r2SCAN + transition-state theory with a kT/h prefactor run on a regular Si-Si bond near the interface of SiO2 on relaxed Si0.5Ge0.5(001), 0.7 Å into the Si0.5Ge0.5 from interface 2, total charge +1, reaction: Si-H-Si → Si-Si + H on a nearby anion (remark: one path at one site in one model; not checked against measurements) finished: lg(kf/s⁻¹), ZPE-corrected, at 125 °C = -9.6, lg(kf/s⁻¹), ZPE-corrected, at 400 °C = -0.2
HISS + transition-state theory with a kT/h prefactor run on Si dangling bond (backed by two Si and one O) near the interface of SiO2 on Si(001) under 1.5% biaxial compression, 0.7 Å into the Si from interface 2, total charge 0, reaction: Si• + H2 → Si-H + H (remark: one path at one site in one model; the released atom ends up bonded, not free; the same calculation in HSE06 missed its lab check) finished: lg(kf/s⁻¹), ZPE-corrected, at 125 °C = 7.2, lg(kf/s⁻¹), ZPE-corrected, at 400 °C = 9.8, log10(k_reverse [s⁻¹]) at 125 °C, incl. ZPE = 7.9, log10(k_reverse [s⁻¹]) at 400 °C, incl. ZPE = 10.2